glassy Hf₀.₅₇Mg₀.₄₃O₁.₅₇ / r2SCAN+rVV10 (remark: a learned potential made the glass) / mass density 7.463 g/cm^3 / Young's modulus 147 GPa / cation coordination number (mean) 5.75 / bond length (mean) 2.075 Å / E_form -3.45 eV per atom
glassy Ta₀.₅Ti₀.₂Te₀.₃O₂.₂₅ / r2SCAN+rVV10 (remark: a learned potential made the glass) / mass density 6.332 g/cm^3 / Young's modulus 78.5 GPa / cation coordination number (mean) 5.20 / bond length (mean) 1.955 Å / E_form -2.54 eV per atom
glassy In₀.₄₈Sn₀.₂₅Ga₀.₁₈Al₀.₀₉O₁.₆₃ / r2SCAN+rVV10 (remark: a learned potential made the glass) / mass density 6.262 g/cm^3 / Young's modulus 109 GPa / cation coordination number (mean) 5.39 / bond length (mean) 2.062 Å / E_form -1.93 eV per atom
glassy As₀.₃₂Te₀.₃₂Sb₀.₁₈Se₀.₁₈ / r2SCAN+rVV10 (remark: a learned potential made the glass) / mass density 5.362 g/cm^3 / Young's modulus 20.8 GPa / mean coordination number 2.57 / bond length (mean) 2.654 Å / E_form 0.0234 eV per atom